Simulation summary

According to PBE, VCu2RbSe4 (space group Ama2, No. 40) has a mass density of 4.51 g/cc, an energy above the lowest-energy combination of other phases of -47 meV atom⁻¹ and a cohesive energy of the solid of 3.68 eV per atom.
At the r2SCAN+U fit to orders, Monte Carlo level, NiFe3O5F (space group P21) shows a Néel temperature from energy mapping of 650 K.
According to HSE06, Pt3BrCl5 (space group C2) has a calculated direct gap Eg^dir of 2.29 eV.
At the r2SCAN level, rock-salt HoTe (remark: 4f moments left out) shows a magnetic moment per atom of 0.00 μ_B/atom.